Simulation summary

C6H14Cl2N2O2Pt (Pc)
functional: HSE06
calculated bandgap: 4.43 eV

CeTl3Sb2Te6 (C2/m)
functional: r²SCAN+rVV10
electron occupation of the 5s subshell per antimony atom: 1.9
occupied Sb 5s band center relative to the valence band maximum: -8.93 eV
electron occupation of the 5p subshell per antimony atom: 2.6
electron occupation of the 5s subshell per tellurium atom: 1.8
occupied Te 5s band center relative to the valence band maximum: -11.01 eV
electron occupation of the 5p subshell per tellurium atom: 4.4

In2CuNi3Hf2 (P3m1)
functional: r²SCAN
electric field gradient V_zz at Cu: -3.38 ×10²¹ V/m²
Cu quadrupolar asymmetry parameter η_Q: 0.00
Cu NQCC (absolute value): 18.0 MHz
max. NQR freq. (Cu): 8.99 MHz

ScYLa2S4 (P2/m)
functional: r²SCAN
average volume of lanthanum atoms by Bader partitioning: 22.9 Å3
average volume of yttrium atoms by Bader partitioning: 14.8 Å3
average volume of scandium atoms by Bader partitioning: 11.3 Å3
average volume of sulfur atoms by Bader partitioning: 26.7 Å3